RbBaSb in F-43m was studied in r²SCAN+rVV10, where its formation energy equals -0.91 eV per atom.

LiMn₂SbO₆ in R3, No. 146 was studied in r2SCAN meta-GGA, where its volume equals 10.7 Å³ per atom.